Calculated properties

formula	space group	system	theory	remark	result	experimental value
orthorhombic ZrTaTi2Si4	Pmmm	-	LDA (VWN)	-	density of states within about 0.2 eV of the Fermi level 0.565 states/eV per atom	-
C15 NbCr2	-	-	WC	-	density of states within about 0.2 eV of the Fermi level 1.119 states/eV per atom	-
α′-CoFe	-	-1.2% biaxial strain in the (001) plane	PBEsol	-	density of states within about 0.2 eV of the Fermi level 0.772 states/eV per atom; mean Fermi velocity 3.646 10⁵ m/s; spin polarisation near the Fermi level -60.04 %; largest spin moment on one atom 2.691 μB; energy relative to the unstrained cell 2.736 meV/atom; mean in-plane stress, positive in tension -3.149 GPa	unstrained CoFe (Pm-3m): ordered moment = 2.8 μB (for Fe, ordered alloy, approximate, neutron diffraction and magnetization)
monoclinic ordered Hf0.25Ti0.75N	C2/m	-3% biaxial strain in the (100) plane	PBE	-	density of states within about 0.2 eV of the Fermi level 0.402 states/eV per atom; energy relative to the unstrained cell 30.48 meV/atom; mean in-plane stress, positive in tension -16.55 GPa	-
hexagonal BaPtSn	P-6m2	-	RPBE	-	density of states within about 0.2 eV of the Fermi level 0.821 states/eV per atom; mean Fermi velocity 4.243 10⁵ m/s	-
hexagonal W2CSi	P-6m2	-	revPBE	-	density of states within about 0.2 eV of the Fermi level 0.337 states/eV per atom; mean Fermi velocity 4.669 10⁵ m/s	-
rhombohedral HfTaCN	R3m	on the lattice of HfZrCN	LDA	-	density of states within about 0.2 eV of the Fermi level 0.313 states/eV per atom; mean Fermi velocity 7.327 10⁵ m/s	-
FeCoB2	I-4m2	+1% uniaxial strain along [100]	PBEsol	-	density of states within about 0.2 eV of the Fermi level 0.567 states/eV per atom; spin polarisation near the Fermi level -44.04 %; largest spin moment on one atom 1.497 μB; energy relative to the unstrained cell 0.774 meV/atom; uniaxial stress, positive in tension 3.154 GPa	-
tetragonal La2AgCuAs4	P-4m2	-	PBEsol	-	density of states within about 0.2 eV of the Fermi level 0.221 states/eV per atom	-
Sb3GaAs4	P3m1	at 3 GPa	optB88-vdW	-	density of states within about 0.2 eV of the Fermi level 0.286 states/eV per atom	-
rhombohedral MnCo3PbGe3	R3	on the lattice of MnCo3PbSi3	optB88-vdW	-	density of states within about 0.2 eV of the Fermi level 0.627 states/eV per atom; spin polarisation near the Fermi level -54.82 %; largest spin moment on one atom 1.592 μB	-
hexagonal NbWTe4	P-6m2	-	rev-vdW-DF2	-	density of states within about 0.2 eV of the Fermi level 0.567 states/eV per atom	-
cubic trinickel aluminide (Ni3Al)	Fm-3m	-	WC	doubtful	density of states within about 0.2 eV of the Fermi level 0.744 states/eV per atom	-
ZrNi4Zn	F-43m	-0.8% uniaxial strain along [001]	PW91	-	density of states within about 0.2 eV of the Fermi level 0.608 states/eV per atom	-
trigonal PbSi2C2Sn	P3m1	-	LDA	-	density of states within about 0.2 eV of the Fermi level 0.317 states/eV per atom	-
GdScSb4	Amm2	-	LDA (VWN)	-	density of states within about 0.2 eV of the Fermi level 0.648 states/eV per atom; spin polarisation near the Fermi level -23.84 %; largest spin moment on one atom 6.867 μB	-
tetragonal vanadia (V2O5)	I4/mmm	at 2.5 GPa	PBE	-	density of states within about 0.2 eV of the Fermi level 0.301 states/eV per atom	-
tetragonal TiMoN	I-4m2	-	PBE	-	density of states within about 0.2 eV of the Fermi level 0.566 states/eV per atom	-
hcp Mg	P63/mmc	-	LDA	-	density of states within about 0.2 eV of the Fermi level 0.410 states/eV per atom; Drude plasma energy (mean over directions) 7.906 eV; Drude plasma energy (in the basal plane) 7.654 eV; Drude plasma energy (along c) 8.388 eV; resistivity times mean free path, ρλ (mean over directions) 9.321 10⁻¹⁶ Ω m²; resistivity times mean free path, ρλ (in the basal plane) 9.692 10⁻¹⁶ Ω m²	-
orthorhombic CoNi2Si6	Immm	-1.5% biaxial strain in the (001) plane	LDA	-	density of states within about 0.2 eV of the Fermi level 0.139 states/eV per atom; energy relative to the unstrained cell 6.388 meV/atom; mean in-plane stress, positive in tension -5.436 GPa	-
trigonal Cr2HfCN2	P3m1	-	PBE	-	density of states within about 0.2 eV of the Fermi level 0.525 states/eV per atom; spin polarisation near the Fermi level 53.04 %; largest spin moment on one atom 2.554 μB	-
AgInTe2	R-3m	-	PBEsol	-	density of states within about 0.2 eV of the Fermi level 0.532 states/eV per atom; mean Fermi velocity 6.468 10⁵ m/s	-
hexagonal AuMg	P6_3/mmc	-	revPBE	-	density of states within about 0.2 eV of the Fermi level 0.291 states/eV per atom; mean Fermi velocity 10.28 10⁵ m/s	-
cubic SnBi	Fm-3m	-	LDA	-	density of states within about 0.2 eV of the Fermi level 0.549 states/eV per atom; shear modulus (Hill average) 24.02 GPa; Young's modulus (Hill average) 63.25 GPa; elastic constant C11 137.6 GPa; elastic constant C12 17.49 GPa; elastic constant C44 11.56 GPa	-